Simulation summary

tetragonal Y₅Cu₄Al (P4/mmm) by PET-OMat-S (machine-learned potential) => lowest Γ-point phonon frequency excluding acoustic modes (imaginary reported as negative) 46.41 1/cm
tetragonal YCrPd₆ (P4/mmm) by PET-OMat-S (machine-learned potential) (remark: not the ground state) => lowest Γ-point phonon frequency excluding acoustic modes (imaginary reported as negative) 93.67 1/cm